{"formula": "GaAs", "case": "boron-magnesium pair (B_{Ga}–Mg_{Ga}), charge -1, atom: As with 1 B at 2.13 Å, 2 Ga at 2.46 Å and 1 Mg at 2.56 Å, 2.1 Å from the defect", "xc": "DFT-r2SCAN", "Bader charge of As (ground state) [e]": -0.80, "change in the Bader charge of As (from the perfect crystal) [e]": -0.13}
{"formula": "CuAu-I ordered InGaAs2", "case": "gold incorporated on the gallium sublattice, In and Ga in alternate (001) planes (the real alloy is mostly random), charge 0, atom: As with 1 Ga at 2.43 Å, 1 Au at 2.52 Å and 2 In at 2.64 Å, 2.5 Å from the defect", "xc": "DFT-r2SCAN", "Bader charge of As (ground state) [e]": -0.45, "change in the Bader charge of As (from the perfect crystal) [e]": 0.24}